| compound | space group | case | theory | remark | result |
|---|---|---|---|---|---|
| Ta4Co3 | P6/mmm | - | DFT (LDA) | - | density of states within about 0.4 eV of the Fermi energy 1.078 states/eV per atom |
| Ti-Au-Zn compound TiAu$_{3}$Zn$_{2}$ | No. 123 | (110) face, slab thickness = 4.3 Å | DFT-HSE06 | - | E$_{vac}$ − E$_{F}$ 4.23 eV |
| Sc-Ti-Ir compound Sc$_{4}$TiIr$_{5}$ | No. 123 | (110) face, slab thickness = 4.4 Å | DFT (LDA) | - | calculated bandgap 0.00 eV |
| cubic scandium oxide | No. 206 | Sn-for-Sc substitution (Sn$_{Sc}$) (site 2 of 2), substituted fraction x = 1/16 | DFT (LDA) | - | net spin magnetization integrated over the cell 0.970 μ_B; maximum local spin moment 0.317 μ_B |
| Pt-Cu compound Pt$_{2}$Cu$_{3}$ | No. 84 | neutral Pt vacancy defect (Vac$_{Pt}$), 40-site supercell | DFT-r2SCAN | - | density of states within about 0.4 eV of the Fermi energy 0.583 states/eV per atom |
| Mg-Zr-Pd compound MgZrPd$_{2}$ | - | thin (110)-oriented layer, approximately 9 Å thick | MS1 | doubtful | density of states within about 0.2 eV of the Fermi energy 0.652 states/eV per atom |
| Mg-Y compound MgY$_{2}$ | No. 123 | - | WC | - | density of states within about 0.2 eV of the Fermi energy 1.387 states/eV per atom |
| Nb$_{4}$SiBi$_{2}$(101) slab | No. 140 | slab thickness = 11.1 Å | DFT-r2SCAN | - | calculated bandgap 0.00 eV |
| CsHSe | R3m | neutral H interstitial, 36-atom cell | DFT-PBEsol | - | net spin magnetization integrated over the cell 1 μ_B |
| Ru-Ni-Cu compound Ru$_{2}$Ni$_{2}$Cu$_{3}$ | No. 160 | (11$\bar{2}$0) face, slab thickness = 5.1 Å | DFT-PBEsol | - | surface energy per unit area 2.53 J/m2 |
| BeHgS$_{2}$ (beryllium mercury sulfide) | No. 33 | (100) face, slab thickness = 16.0 Å | DFT-r2SCAN | - | surface energy per unit area 0.36 J/m2 |
| TiTe4 | P4/mcc | - | DFT-PBEsol | - | a 6.440 angstrom; c-axis length 6.676 angstrom; density 6.695 g/cm³; average nearest-neighbour interatomic distance 2.846 angstrom; Ti–neighbour distance averaged over the 8 closest atoms 2.846 angstrom |
| MoW$_{3}$S$_{4}$Te$_{4}$ | - | Se-for-S substitution (Se$_{S}$) (site 2 of 2) in a sheet, substituted fraction x = 1/12 | r2SCAN+D3(BJ) | - | calculated largest E$_{g}$ near the Fermi energy 1.365 eV; calculated HOMO-LUMO energy gap ΔE$_{HL}$ 1.365 eV |
| Pd-Sn compound Pd$_{13}$Sn$_{2}$ | No. 2 | neutral Pd antisite on the Sn site (Pd$_{Sn}$), supercell size: 30 atoms, chemical potential limit: Pd-rich | DFT-HSE06 | doubtful: it includes the strain energy of another functional's geometry | ΔE$_{f}$ -0.05 eV |
| eitelite MgNa$_{2}$C$_{2}$O$_{6}$ | - | Ga-for-C substitution (Ga$_{C}$), substituted fraction x = 1/8 | DFT-HSE06 | - | calculated largest E$_{g}$ near the Fermi energy 5.922 eV; calculated HOMO-LUMO energy gap ΔE$_{HL}$ 0.000 eV; net spin magnetization integrated over the cell 1 μ_B; maximum local spin moment 0.177 μ_B |
| Yb-Cu compound YbCu$_{2}$ | No. 194 | neutral Yb vacancy defect (Vac$_{Yb}$), 36-site supercell | DFT-PBEsol | doubtful: the average over energy may be far from the value at the Fermi level itself, and can even change the other way | density of states within about 0.4 eV of the Fermi energy 2.913 states/eV per atom |
| CaLa$_{3}$Se$_{4}$ (calcium lanthanum selenide) | No. 65 | neutral La vacancy defect (Vac$_{La}$) (site 2 of 2), pure-element reservoirs, 32-atom supercell | DFT-r2SCAN | - | ΔE$_{f}$ 2.02 eV |
| Ga$_{4}$NPAs$_{2}$ | No. 121 | - | HISS | - | calculated bandgap 1.41 eV |
| RbAu$_{3}$Si (rubidium gold silicide) | No. 146 | Ge-for-Si substitution (Ge$_{Si}$), substituted fraction x = 1/7 | DFT-PBEsol | - | substitutional energy 0.25 eV |
| Cr-Fe-Al compound CrFe$_{5}$Al$_{4}$ | No. 123 | neutral Al vacancy defect (Vac$_{Al}$) (8-fold site), 40-site supercell | DFT-PBEsol | - | density of states within about 0.4 eV of the Fermi energy 1.058 states/eV per atom; spin polarisation of the electronic states near the Fermi level -34.90 %; net spin magnetization integrated over the cell 9.077 μ_B; maximum local spin moment 1.447 μ_B |
| iridium monoboride | No. 63 | - | DFT-PBEsol | - | cell volume per atom 11.1 A^3/atom |
| Ag-Cu-Al compound AgCu$_{4}$Al$_{3}$ | No. 156 | - | SevenNet-0 (machine-learned potential) | - | lowest optical phonon frequency at Γ (imaginary shown as negative) 40.16 cm-1 |
| Ca2MnI6 | P-31m | sheet, 1 layer | r2SCAN+rVV10 | - | VBM depth below vacuum 6.49 eV |
| BaMgCu2 | P63/mmc | Mn substituting for Cu, 1 in 16 | N12 | - | substitutional energy 1.44 eV |
| scandium(III) telluride(0001) slab | No. 167 | slab thickness = 6.6 Å | HISS+SOC | - | conduction band minimum below the vacuum level 3.69 eV |
| MnN | I4/m | (110) surface, 15.8 Å film | DFT-PBEsol | - | average nearest-neighbour interatomic distance 1.782 angstrom; vertical distance between the film's topmost and bottommost nuclei 14.03 angstrom; shortest interatomic distance d$_{min}$ 1.741 angstrom |
| Au$_{4}$In$_{4}$Sn$_{3}$Sb (gold indium tin antimonide) | No. 1 | - | WC | - | density of states within about 0.4 eV of the Fermi energy 0.394 states/eV per atom |
| Al$_{3}$InP$_{3}$As | No. 8 | neutral P antisite on the Al site (P$_{Al}$) (site 3 of 3), 48-site supercell | DFT-r2SCAN | - | average outward displacement of the defect's nearest neighbors 0.035 angstrom; maximum displacement of a host atom from its unrelaxed position 0.158 angstrom |
| Ca$_{2}$Pd$_{6}$Sb (calcium palladium antimonide) | No. 12 | - | r2SCAN-L | - | density of states within about 0.2 eV of the Fermi energy 0.483 states/eV per atom |
| Ti-Ru-Ni-Al compound TiRu$_{2}$Ni$_{2}$Al$_{3}$ | No. 38 | - | DFT-HSE06 | - | incompressibility 200 GPa |
| LiZrSe$_{2}$ (lithium zirconium selenide) | No. 164 | (10$\bar{1}$0) face, slab thickness = 9.6 Å | mBEEF | - | density of states within about 0.2 eV of the Fermi energy 0.307 states/eV per atom |
| Fe6Ga2B | P31m | neutral Ga vacancy, 27-atom cell | DFT-PBEsol | - | density of states within about 0.4 eV of the Fermi energy 0.766 states/eV per atom; spin polarisation of the electronic states near the Fermi level -32.26 %; maximum local spin moment 2.469 μ_B |